Relaxed structures from a DFT study of an adlayer of acac on Al-terminated Ni2Al3(10-11)

They can include metastable forms and reference structures, such as a clean host or a free molecule. Learned potentials proposed many of the starting structures, and made any amorphous part.

A slab (Al96C45H63Ni48O18), relaxed in rev-vdW-DF2 with the first 80 atoms held:
270
Lattice="14.4624 0 0 -5.5086 13.3723 0 0 0 27.5" pbc="T T F"
Al 3.022 0.398 6
Al 11.372 2.069 6
Al 5.26 3.741 6
Al -0.852 5.412 6
Al 7.498 7.084 6
Al 1.386 8.755 6
Al 9.737 10.427 6
Al 3.625 12.099 6
Al 5.679 1.039 6.107
Al 8.526 1.554 6.054
Al -0.432 2.711 6.107
Al 2.414 3.226 6.054
Al 7.918 4.382 6.107
Al 10.764 4.897 6.054
Al 1.806 6.054 6.107
Al 4.652 6.569 6.054
Al 10.156 7.725 6.107
Al -1.46 8.24 6.054
Al 4.044 9.397 6.107
Al 6.891 9.912 6.054
Al -2.068 11.068 6.107
Al 0.779 11.583 6.054
Al 6.283 12.74 6.107
Al -5.333 13.255 6.054
Ni 1.365 1.507 7.418
Ni 9.716 3.178 7.418
Ni 3.604 4.85 7.418
Ni -2.508 6.521 7.418
Ni 5.842 8.193 7.418
Ni -0.27 9.864 7.418
Ni 8.081 11.536 7.418
Ni 1.969 13.207 7.418
Ni 10.133 0.478 7.528
Ni 4.022 2.149 7.528
Ni 12.372 3.821 7.528
Ni 6.26 5.492 7.528
Ni 0.148 7.164 7.528
Ni 8.498 8.835 7.528
Ni 2.386 10.507 7.528
Ni -3.725 12.178 7.528
Al 5.819 0.945 8.839
Al -0.292 2.617 8.839
Al 8.058 4.288 8.839
Al 1.946 5.96 8.839
Al 10.296 7.631 8.839
Al 4.184 9.303 8.839
Al -1.928 10.974 8.839
Al 6.423 12.646 8.839
Al 2.973 0.43 8.892
Al 8.477 1.587 8.946
Al 11.324 2.102 8.892
Al 2.365 3.258 8.946
Al 5.212 3.773 8.892
Al 10.716 4.929 8.946
Al -0.9 5.445 8.892
Al 4.604 6.601 8.946
Al 7.45 7.116 8.892
Al -1.508 8.273 8.946
Al 1.338 8.788 8.892
Al 6.843 9.944 8.946
Al 9.689 10.459 8.892
Al 0.73 11.616 8.946
Al 3.577 12.131 8.892
Al -5.381 13.287 8.946
Ni 10.275 0.383 10.257
Ni 4.163 2.054 10.257
Ni 12.514 3.726 10.257
Ni 6.402 5.397 10.257
Ni 0.29 7.069 10.257
Ni 8.64 8.74 10.257
Ni 2.529 10.412 10.257
Ni -3.583 12.083 10.257
Ni 12.932 1.025 10.366
Ni 6.82 2.696 10.366
Ni 0.708 4.368 10.366
Ni 9.058 6.04 10.366
Ni 2.946 7.711 10.366
Ni -3.166 9.383 10.366
Ni 5.185 11.054 10.366
Ni -0.927 12.726 10.366
Al 10.802 4.769 11.615
Al -1.369 8.194 11.581
Al 3.471 12.219 11.626
Al -5.265 13.252 11.65
Al 2.871 0.503 11.679
Al 5.799 0.976 11.745
Al 8.627 1.519 11.712
Al 2.473 3.22 11.706
Al 5.119 3.807 11.686
Al -0.976 5.465 11.693
Al 4.736 6.499 11.687
Al 7.379 7.19 11.68
Al 10.23 7.647 11.654
Al 1.292 8.818 11.687
Al 6.978 9.861 11.739
Al 9.617 10.514 11.71
Al -1.963 11.004 11.672
Al 0.85 11.524 11.691
Al 6.406 12.648 11.724
Al -0.331 2.709 11.772
Al 7.983 4.285 11.819
Al 4.138 9.358 11.824
Al 11.296 2.098 11.883
Al 1.855 6.01 11.857
Ni -2.6 6.577 13.032
Ni -3.042 9.275 13.011
Ni 3.161 7.59 13.126
Ni 13.047 1.022 13.207
Ni 1.288 1.648 13.176
Ni 9.213 5.904 13.178
Ni -0.324 9.896 13.175
Ni -0.884 12.662 13.178
Ni 7.019 2.53 13.294
Ni 3.489 4.877 13.301
Ni 8.032 11.595 13.28
Ni 1.851 13.253 13.285
Ni 9.684 3.065 13.433
Ni 5.799 8.242 13.376
Ni 5.394 10.83 13.382
Ni 1.003 4.33 13.548
Al 7.296 6.694 14.236
Al 1.503 8.765 14.241
Al 3.461 11.828 14.187
Al 5.386 3.862 14.267
Al 10.96 4.785 14.309
Al -0.739 5.628 14.334
Al -1.342 8.159 14.331
Al 2.958 0.457 14.35
Al 10.264 7.671 14.374
Al 9.849 10.522 14.365
Al -1.995 10.935 14.409
Al 6.324 12.687 14.436
Al -5.242 13.246 14.409
Al 4.703 6.442 14.55
Al 0.661 11.633 14.561
Al 5.582 1.061 14.654
Al 8.552 1.353 14.742
Al -0.309 2.68 14.681
Al 2.721 3.022 14.746
Al 8.138 4.231 14.794
Al 7.082 9.731 14.844
Al 4.228 9.168 14.999
O 2.545 10.226 15.032
Al 11.3 2.075 15.079
O 12.447 4.689 15.423
Al 1.953 5.964 15.407
O 8.828 9.562 15.514
O 1.568 0.118 15.776
O 1.357 7.783 15.806
O -3.247 10.861 15.784
O 11.342 0.32 15.884
C 9.588 8.417 16.135
C 1.631 10.818 16.122
O 3.797 6.219 16.181
H 7.641 7.53 16.325
O -0.69 2.316 16.368
H 3.02 12.443 16.448
O 5.549 0.592 16.477
H -2.579 7.115 16.506
O 6.417 9.442 16.544
O 8.539 1.287 16.571
O 2.72 2.712 16.617
H 6.599 2.998 16.586
O 8.438 4.377 16.615
O 11.102 2.797 16.724
H 4.846 3.182 16.746
H 8.945 6.417 16.676
C -1.93 5.074 16.763
C 8.636 7.455 16.796
C 0.683 8.516 16.787
O 3.797 8.939 16.774
H 10.643 5.918 16.936
C 0.855 9.842 16.878
C -3.17 10.109 16.947
H 6.184 5.361 17.011
H 9.271 11.558 17.049
C 2.428 11.705 17.015
O 1.428 5.413 17.121
C 11.686 6.224 17.117
C 10.558 8.991 17.097
H 5.075 11.521 17.074
C -3.991 13.345 17.096
C 11.522 0.059 17.222
H 6.832 11.517 17.153
C 5.754 2.825 17.262
C 4.225 6.079 17.442
H 6.11 7.077 17.425
C 5.646 1.361 17.538
H -0.284 6.756 17.543
H 8.429 13.068 17.472
C -1.091 2.88 17.595
C -1.239 4.363 17.645
H -1.505 11.3 17.595
C 5.936 12.007 17.551
H 1.712 12.27 17.621
C -5.094 12.497 17.608
C 2.794 2.036 17.72
C 5.679 6.094 17.661
C -0.236 7.827 17.741
H -1.243 8.249 17.654
H 0.315 10.337 17.688
H 3.098 11.149 17.683
C 8.592 1.535 17.838
C 2.312 0.727 17.931
C 11.859 2.45 17.863
C 8.468 4.074 17.881
H 8.491 7.644 17.865
C 6.477 9.353 17.852
H 8.595 9.853 18.003
C -2.333 10.717 18.015
C 11.8 0.993 18.128
H 10.65 8.493 18.067
C 4.058 8.891 18.051
H 5.906 3.412 18.17
H 11.788 6.486 18.179
C 1.976 5.596 18.3
C 8.442 2.798 18.419
H 3.845 12.948 18.418
H 0.815 2.7 18.505
C 3.331 5.85 18.468
H -1.186 4.8 18.639
C 5.338 9.057 18.585
C 7.719 9.702 18.638
H -2.914 11.419 18.633
H 5.892 11.856 18.636
C -0.198 2.374 18.715
H 5.89 5.872 18.715
H 2.202 8.039 18.742
H -1.92 9.959 18.693
H -4.989 12.287 18.681
C 8.846 0.436 18.845
H -0.215 1.283 18.769
H 3.979 3.494 18.814
H 9.578 5.688 18.8
H 7.843 5.965 18.768
H 0.09 7.994 18.781
C 5.654 0.97 18.874
H 11.02 4.179 18.916
C 8.602 5.19 18.895
H 2.311 0.414 18.977
C 3.205 2.747 18.988
C 2.915 8.821 19.024
O 0.051 11.957 19.004
C 11.347 3.162 19.14
H 2.355 9.77 19.052
H 11.92 0.65 19.158
H 7.552 10.624 19.218
H 7.892 0.1 19.275
H 2.344 3.283 19.406
H 7.945 8.913 19.373
H 8.431 2.773 19.507
H 3.732 5.862 19.481
C 0.034 13.082 19.541
H 5.753 1.817 19.554
H 10.507 2.616 19.575
H 0.712 4.456 19.648
C 1.146 5.457 19.551
H 0.306 6.163 19.569
H 9.459 0.824 19.669
H 3.537 2.024 19.738
H -0.497 2.768 19.695
H 5.44 9.012 19.671
H 12.129 3.209 19.909
H 8.531 4.788 19.913
H 3.294 8.61 20.034
H 1.771 5.65 20.433
C -0.126 13.142 21.058
H -1.196 13.036 21.307
H 5.74 0.712 21.498
H 0.4 12.292 21.514

A slab (Al96C45H63Ni48O18), relaxed in rev-vdW-DF2 with the first 80 atoms held:
270
Lattice="14.4624 0 0 -5.5086 13.3723 0 0 0 27.5" pbc="T T F"
Al 3.022 0.398 6
Al 11.372 2.069 6
Al 5.26 3.741 6
Al -0.852 5.412 6
Al 7.498 7.084 6
Al 1.386 8.755 6
Al 9.737 10.427 6
Al 3.625 12.099 6
Al 5.679 1.039 6.107
Al 8.526 1.554 6.054
Al -0.432 2.711 6.107
Al 2.414 3.226 6.054
Al 7.918 4.382 6.107
Al 10.764 4.897 6.054
Al 1.806 6.054 6.107
Al 4.652 6.569 6.054
Al 10.156 7.725 6.107
Al -1.46 8.24 6.054
Al 4.044 9.397 6.107
Al 6.891 9.912 6.054
Al -2.068 11.068 6.107
Al 0.779 11.583 6.054
Al 6.283 12.74 6.107
Al -5.333 13.255 6.054
Ni 1.365 1.507 7.418
Ni 9.716 3.178 7.418
Ni 3.604 4.85 7.418
Ni -2.508 6.521 7.418
Ni 5.842 8.193 7.418
Ni -0.27 9.864 7.418
Ni 8.081 11.536 7.418
Ni 1.969 13.207 7.418
Ni 10.133 0.478 7.528
Ni 4.022 2.149 7.528
Ni 12.372 3.821 7.528
Ni 6.26 5.492 7.528
Ni 0.148 7.164 7.528
Ni 8.498 8.835 7.528
Ni 2.386 10.507 7.528
Ni -3.725 12.178 7.528
Al 5.819 0.945 8.839
Al -0.292 2.617 8.839
Al 8.058 4.288 8.839
Al 1.946 5.96 8.839
Al 10.296 7.631 8.839
Al 4.184 9.303 8.839
Al -1.928 10.974 8.839
Al 6.423 12.646 8.839
Al 2.973 0.43 8.892
Al 8.477 1.587 8.946
Al 11.324 2.102 8.892
Al 2.365 3.258 8.946
Al 5.212 3.773 8.892
Al 10.716 4.929 8.946
Al -0.9 5.445 8.892
Al 4.604 6.601 8.946
Al 7.45 7.116 8.892
Al -1.508 8.273 8.946
Al 1.338 8.788 8.892
Al 6.843 9.944 8.946
Al 9.689 10.459 8.892
Al 0.73 11.616 8.946
Al 3.577 12.131 8.892
Al -5.381 13.287 8.946
Ni 10.275 0.383 10.257
Ni 4.163 2.054 10.257
Ni 12.514 3.726 10.257
Ni 6.402 5.397 10.257
Ni 0.29 7.069 10.257
Ni 8.64 8.74 10.257
Ni 2.529 10.412 10.257
Ni -3.583 12.083 10.257
Ni 12.932 1.025 10.366
Ni 6.82 2.696 10.366
Ni 0.708 4.368 10.366
Ni 9.058 6.04 10.366
Ni 2.946 7.711 10.366
Ni -3.166 9.383 10.366
Ni 5.185 11.054 10.366
Ni -0.927 12.726 10.366
Al 8.621 1.513 11.644
Al 6.97 9.884 11.636
Al 2.878 0.489 11.656
Al 11.277 2.193 11.715
Al -0.325 2.666 11.694
Al 2.497 3.167 11.694
Al 5.104 3.795 11.664
Al 8.011 4.336 11.708
Al 10.854 4.883 11.653
Al -0.97 5.487 11.736
Al 4.726 6.479 11.725
Al 7.37 7.186 11.68
Al -1.392 8.2 11.726
Al 1.255 8.835 11.688
Al 3.485 12.121 11.701
Al -5.296 13.154 11.674
Al 5.761 0.987 11.782
Al 1.907 5.994 11.766
Al 10.268 7.711 11.789
Al 4.084 9.313 11.808
Al 9.634 10.508 11.764
Al -1.98 11.005 11.797
Al 0.862 11.534 11.764
Al 6.281 12.693 11.875
Ni 13.074 0.984 13.024
Ni 1.243 1.534 13.128
Ni 9.635 3.267 13.112
Ni 0.882 4.278 13.114
Ni 9.209 5.997 13.125
Ni 5.386 10.829 13.115
Ni 7.01 2.634 13.201
Ni 3.096 7.515 13.229
Ni 1.957 13.328 13.196
Ni 3.485 4.903 13.336
Ni -2.598 6.63 13.324
Ni 5.674 8.196 13.301
Ni -0.364 9.908 13.259
Ni -0.751 12.649 13.295
Ni -2.956 9.29 13.394
Ni 7.913 11.578 13.396
Al 4.134 12.609 14.12
Al 5.498 4.144 14.162
Al 2.98 0.437 14.27
Al 11.248 1.707 14.309
Al 7.303 6.839 14.252
Al 1.405 8.766 14.251
Al 10.846 4.801 14.426
Al -0.795 5.423 14.352
Al 7.266 9.51 14.41
Al 9.784 10.472 14.403
Al -0.413 2.541 14.535
Al -5.357 13.289 14.548
Al 8.676 1.608 14.586
Al 2.385 3.205 14.642
Al 8.101 4.369 14.554
Al 5.846 1.115 14.666
Al -1.25 8.092 14.749
Al 1.762 6.06 14.839
Al 4.612 6.53 14.85
Al 10.07 7.682 14.774
Al 4.28 9.389 14.823
Al -1.781 10.994 14.777
Al 0.957 11.926 14.845
O 2.571 9.954 15.044
O -1.257 3.894 15.39
O 3.192 1.779 15.51
Al 6.712 11.918 15.583
O -4.331 12.023 15.599
O 4.884 12.172 15.778
O -0.077 1.143 16.012
C 11.821 3.939 15.974
C 4.561 1.878 16.067
H 5.812 3.7 16.117
C 1.984 10.775 16.106
O 6.522 0.065 16.192
C 11.359 2.481 16.221
O 1.863 4.095 16.21
O 8.676 4.855 16.235
O 6.876 10.135 16.17
O 8.983 2.047 16.444
H 4.085 4.025 16.423
C 4.87 3.278 16.546
H 0.466 9.296 16.54
O 1.688 6.805 16.613
O -1.427 8.028 16.58
O 4.38 9.199 16.648
O -1.605 11.13 16.596
O 4.549 6.164 16.684
O 10.18 7.401 16.676
H 8.083 7.908 16.828
H 12.12 2.029 16.878
H -1.979 5.734 16.866
H 6.361 7.659 16.882
C 2.852 11.641 16.899
C 4.021 12.282 16.863
C 10.094 2.389 16.976
C 1.29 9.824 17.037
H -3.652 9.957 17.034
C -4.422 11.963 16.958
C 12.032 4.787 17.19
H 9.072 10.106 17.205
C 0.165 0.885 17.311
C 4.735 1.041 17.272
O 7.05 12.539 17.292
C 5.834 0.286 17.35
C 7.185 8.154 17.412
H 2.015 9.076 17.362
C 7.013 9.61 17.409
C 1.828 4.019 17.521
C 8.466 4.968 17.509
C 10.031 10.596 17.473
H 5.136 3.236 17.607
H 10.794 0.382 17.72
H 2.132 1.88 17.694
H 7.431 3.09 17.738
H 11.095 5.043 17.687
C -4.728 13.081 17.718
C -1.448 8.283 17.846
H 2.332 11.889 17.814
H -1.75 4.316 17.923
C 1.525 6.449 17.854
C 9.805 7.084 17.878
C 4.446 9 17.931
H 0.872 10.335 17.912
C -1.647 10.832 17.866
H -0.279 2.883 17.979
H 6.477 4.571 17.961
C 4.554 6.47 17.957
C 4.411 13.165 17.991
H 9.083 0.446 18.235
H 4.211 1.279 18.197
C 2.301 2.809 18.246
C 7.445 4.102 18.161
C -0.407 1.837 18.296
C 1.482 5.12 18.285
C 9.093 5.938 18.276
H 12.972 1.659 18.397
H 3.379 2.896 18.414
H 7.254 7.745 18.423
C -1.492 9.56 18.419
C 7.101 11.851 18.433
H -2.162 12.859 18.406
C 10.124 2.643 18.464
H -0.766 6.349 18.534
C 4.578 7.735 18.506
C 7.097 10.465 18.501
H 10.074 10.585 18.566
H 10.235 3.717 18.662
H 4.364 4.399 18.673
C 0.865 13.256 18.695
H 7.386 0.284 18.837
H -2.474 6.645 18.796
C -1.489 7.125 18.81
H 0.705 8.251 18.78
H 4.774 10.96 18.774
H -4.663 12.931 18.795
H 11.008 2.165 18.912
H -3.581 8.694 18.867
C -1.961 11.902 18.883
H 0.899 12.173 18.881
H 4.672 12.625 18.913
H 9.22 2.29 18.971
C 4.533 5.404 19.042
C 1.453 7.474 18.96
C 10.019 8.047 19.02
C 4.18 10.069 18.958
H 3.118 10.354 18.981
H 2.42 7.979 19.072
H 9.128 8.688 19.121
H 1.842 2.759 19.24
H 0.033 1.697 19.291
H 7.579 4.063 19.25
H 8.869 5.892 19.343
H 1.399 4.953 19.36
H 5.738 0.336 19.468
H -1.515 9.557 19.512
H 7.149 10.001 19.488
H -2.842 11.604 19.474
H 5.481 5.419 19.603
H 4.615 7.737 19.595
H -1.14 12.005 19.605
H 12.001 0.136 19.693
C 7.155 12.63 19.719
H 3.736 5.635 19.762
H -1.291 7.464 19.835
H 1.215 6.973 19.907
H 8.165 13.014 19.932
H 10.137 7.5 19.966
H 4.449 9.685 19.951
H 6.857 11.993 20.564

A slab (Al96C45H63Ni48O18), relaxed in rev-vdW-DF2 with the first 80 atoms held:
270
Lattice="14.4624 0 0 -5.5086 13.3723 0 0 0 27.5" pbc="T T F"
Al 3.022 0.398 6
Al 11.372 2.069 6
Al 5.26 3.741 6
Al -0.852 5.412 6
Al 7.498 7.084 6
Al 1.386 8.755 6
Al 9.737 10.427 6
Al 3.625 12.099 6
Al 5.679 1.039 6.107
Al 8.526 1.554 6.054
Al -0.432 2.711 6.107
Al 2.414 3.226 6.054
Al 7.918 4.382 6.107
Al 10.764 4.897 6.054
Al 1.806 6.054 6.107
Al 4.652 6.569 6.054
Al 10.156 7.725 6.107
Al -1.46 8.24 6.054
Al 4.044 9.397 6.107
Al 6.891 9.912 6.054
Al -2.068 11.068 6.107
Al 0.779 11.583 6.054
Al 6.283 12.74 6.107
Al -5.333 13.255 6.054
Ni 1.365 1.507 7.418
Ni 9.716 3.178 7.418
Ni 3.604 4.85 7.418
Ni -2.508 6.521 7.418
Ni 5.842 8.193 7.418
Ni -0.27 9.864 7.418
Ni 8.081 11.536 7.418
Ni 1.969 13.207 7.418
Ni 10.133 0.478 7.528
Ni 4.022 2.149 7.528
Ni 12.372 3.821 7.528
Ni 6.26 5.492 7.528
Ni 0.148 7.164 7.528
Ni 8.498 8.835 7.528
Ni 2.386 10.507 7.528
Ni -3.725 12.178 7.528
Al 5.819 0.945 8.839
Al -0.292 2.617 8.839
Al 8.058 4.288 8.839
Al 1.946 5.96 8.839
Al 10.296 7.631 8.839
Al 4.184 9.303 8.839
Al -1.928 10.974 8.839
Al 6.423 12.646 8.839
Al 2.973 0.43 8.892
Al 8.477 1.587 8.946
Al 11.324 2.102 8.892
Al 2.365 3.258 8.946
Al 5.212 3.773 8.892
Al 10.716 4.929 8.946
Al -0.9 5.445 8.892
Al 4.604 6.601 8.946
Al 7.45 7.116 8.892
Al -1.508 8.273 8.946
Al 1.338 8.788 8.892
Al 6.843 9.944 8.946
Al 9.689 10.459 8.892
Al 0.73 11.616 8.946
Al 3.577 12.131 8.892
Al -5.381 13.287 8.946
Ni 10.275 0.383 10.257
Ni 4.163 2.054 10.257
Ni 12.514 3.726 10.257
Ni 6.402 5.397 10.257
Ni 0.29 7.069 10.257
Ni 8.64 8.74 10.257
Ni 2.529 10.412 10.257
Ni -3.583 12.083 10.257
Ni 12.932 1.025 10.366
Ni 6.82 2.696 10.366
Ni 0.708 4.368 10.366
Ni 9.058 6.04 10.366
Ni 2.946 7.711 10.366
Ni -3.166 9.383 10.366
Ni 5.185 11.054 10.366
Ni -0.927 12.726 10.366
Al 8.621 1.514 11.644
Al 6.97 9.884 11.636
Al 2.877 0.489 11.655
Al 11.276 2.193 11.715
Al -0.326 2.667 11.694
Al 2.497 3.168 11.694
Al 5.104 3.795 11.665
Al 8.011 4.337 11.707
Al 10.854 4.884 11.654
Al -0.97 5.488 11.737
Al 4.726 6.479 11.726
Al 7.37 7.186 11.68
Al -1.392 8.201 11.726
Al 1.256 8.835 11.688
Al 3.484 12.121 11.701
Al -5.296 13.155 11.674
Al 5.761 0.988 11.781
Al 1.907 5.995 11.767
Al 10.269 7.712 11.789
Al 4.084 9.313 11.808
Al 9.634 10.509 11.763
Al -1.98 11.005 11.797
Al 0.861 11.535 11.764
Al 6.281 12.693 11.875
Ni 13.072 0.986 13.024
Ni 1.242 1.535 13.126
Ni 9.635 3.269 13.111
Ni 0.882 4.278 13.115
Ni 9.209 6 13.123
Ni 5.386 10.83 13.115
Ni 7.009 2.635 13.2
Ni 3.096 7.517 13.23
Ni 1.957 13.33 13.195
Ni 3.484 4.905 13.338
Ni -2.599 6.632 13.325
Ni 5.674 8.198 13.302
Ni -0.364 9.908 13.259
Ni -0.751 12.65 13.295
Ni -2.956 9.292 13.394
Ni 7.914 11.58 13.396
Al 4.137 12.613 14.118
Al 5.498 4.146 14.163
Al 2.978 0.437 14.268
Al 11.246 1.711 14.31
Al 7.304 6.842 14.252
Al 1.406 8.768 14.252
Al 10.843 4.805 14.43
Al -0.796 5.425 14.353
Al 7.267 9.512 14.41
Al 9.786 10.479 14.402
Al -0.414 2.543 14.535
Al -5.358 13.293 14.547
Al 8.673 1.61 14.585
Al 2.383 3.207 14.644
Al 8.1 4.372 14.553
Al 5.843 1.117 14.664
Al -1.249 8.093 14.749
Al 1.763 6.062 14.842
Al 10.07 7.688 14.773
Al 4.28 9.391 14.824
Al -1.78 10.995 14.777
Al 0.958 11.931 14.844
Al 4.612 6.532 14.851
O 2.572 9.957 15.046
O -1.26 3.896 15.39
O 3.185 1.778 15.511
Al 6.714 11.922 15.58
O -4.325 12.033 15.597
O 4.887 12.174 15.776
O -0.078 1.15 16.009
C 11.819 3.942 15.975
C 4.554 1.876 16.065
H 5.804 3.697 16.112
C 1.986 10.781 16.107
O 6.521 0.07 16.19
C 11.353 2.485 16.222
O 1.862 4.099 16.212
O 8.704 4.869 16.224
O 6.88 10.14 16.169
O 8.976 2.051 16.442
H 4.08 4.024 16.427
C 4.864 3.276 16.545
H 0.464 9.307 16.542
O 1.691 6.812 16.614
O -1.424 8.03 16.58
O 4.383 9.204 16.65
O -1.603 11.132 16.595
O 4.554 6.165 16.687
O 10.184 7.422 16.677
H 8.08 7.911 16.828
H 12.112 2.03 16.88
H -1.978 5.736 16.866
H 6.357 7.669 16.884
C 2.854 11.648 16.898
C 4.023 12.288 16.861
C 10.086 2.395 16.974
C 1.29 9.832 17.038
H -3.65 9.966 17.033
C -4.419 11.973 16.957
C 12.031 4.79 17.191
H 9.075 10.115 17.204
C 5.833 0.289 17.348
C 0.166 0.895 17.309
C 4.73 1.039 17.27
O 7.052 12.545 17.29
C 7.183 8.161 17.414
H 2.013 9.084 17.364
C 7.017 9.618 17.409
C 1.832 4.025 17.524
C 8.476 4.987 17.495
C 10.034 10.606 17.472
H 5.136 3.232 17.605
H 10.794 0.393 17.714
H 2.134 1.887 17.697
H 7.428 3.117 17.713
H 11.095 5.048 17.688
C -4.725 13.091 17.715
C -1.446 8.285 17.846
H 2.334 11.898 17.812
H -1.751 4.318 17.924
H 6.477 4.605 17.902
C 1.53 6.457 17.855
C 9.812 7.1 17.878
C 4.44 9.003 17.933
H 0.873 10.345 17.913
C -1.645 10.834 17.865
H -0.271 2.894 17.977
C 4.555 6.473 17.959
C 4.417 13.169 17.989
C 7.437 4.132 18.13
H 9.087 0.445 18.242
H 4.206 1.276 18.195
C 2.304 2.816 18.249
C -0.404 1.848 18.293
C 1.492 5.128 18.288
C 9.1 5.953 18.271
H 12.973 1.676 18.391
H 3.382 2.9 18.42
H 7.252 7.752 18.425
C -1.491 9.563 18.419
C 7.103 11.859 18.431
H -2.165 12.86 18.406
C 10.109 2.652 18.462
H -0.766 6.351 18.536
C 4.571 7.739 18.508
C 7.099 10.473 18.501
H 10.075 10.596 18.564
H 10.222 3.726 18.659
H 4.382 4.401 18.677
C 0.868 13.266 18.694
H 7.388 0.299 18.832
H -2.474 6.649 18.796
C -1.489 7.128 18.811
H 0.7 8.256 18.779
H 4.773 10.963 18.775
H -4.659 12.942 18.793
H 10.989 2.173 18.916
H -3.577 8.709 18.874
C -1.958 11.904 18.883
H 0.908 12.184 18.884
H 4.689 12.628 18.907
H 9.201 2.303 18.964
C 4.544 5.407 19.044
C 1.452 7.483 18.96
C 10.022 8.061 19.023
C 4.177 10.074 18.959
H 3.115 10.362 18.981
H 2.415 7.992 19.074
H 9.13 8.702 19.121
H 1.844 2.765 19.243
H 7.545 4.1 19.222
H 0.033 1.706 19.289
H 8.865 5.906 19.336
H 1.411 4.962 19.363
H 5.74 0.346 19.466
H -1.513 9.56 19.511
H 7.151 10.009 19.488
H -2.835 11.603 19.479
H 5.494 5.429 19.602
H 4.604 7.74 19.597
H -1.134 12.012 19.601
H 12.01 0.149 19.688
C 7.159 12.639 19.716
H 3.748 5.633 19.767
H -1.292 7.467 19.835
H 1.214 6.981 19.907
H 8.171 13.019 19.93
H 10.136 7.512 19.968
H 4.443 9.69 19.953
H 6.856 12.005 20.562
